First-principles data

Crystal  Case  Theory  Remark  C_Q (e²qQ/h) of ¹¹⁵In [MHz]
amorphous InGaZnO₄ quenched at 270 K/ps  In atom (bonded to 5 O; to 6 O without the defect; 3.68 Å from the defect) at interstitial H (charge +1; as a hydroxyl; nearest metals Ga at 2.5 Å, In at 2.7 Å, Zn at 3.0 Å, In at 3.2 Å and Ga at 3.6 Å)  HSE06 on r2SCAN geometries  such values missed their lab check, which had only other elements; a learned potential made the glass; the sign means little, as η is near 1  200